First-principles data

We ran DFT-LDA on the (100) surface of AgZnPO4 (I-4) (10.2 Å film) and found that its electron affinity χ is 5.31 eV. We ran DFT (PBEsol) on the (100) surface of Ba4CaF10 (I4/m) (9.5 Å film) and found that its electron affinity χ is 1.18 eV. When the (100) face of CaMgP (calcium magnesium phosphide) (I4/mmm) (thickness t = 4.1 Å) is calculated with r2SCAN+D4, the electron affinity χ is 2.50 eV. We ran DFT (PBEsol) on a sheet of As2Te3 and found that its electron affinity χ is 4.23 eV. When the (010) face of K₃Na₂I₅ (potassium sodium iodide) (Immm) (thickness t = 13.7 Å) is calculated with r2SCAN+D3(BJ)-ATM, the electron affinity χ is 1.36 eV. When an atomically thin sheet of silicon phosphide (SiP) (R-3m) (N = 3 layers) is calculated with HISS, the electron affinity χ is 4.01 eV. When the (100) face of magnesium sulphate (MgSO₄) (I-4) (thickness t = 13.1 Å) is calculated with DFT (r2SCAN), the electron affinity χ is 3.02 eV. We ran DFT (PBEsol) on the Ba₄SbBr₅(110) surface (C2/m) (thickness t = 14.2 Å) and found that its electron affinity χ is 2.53 eV.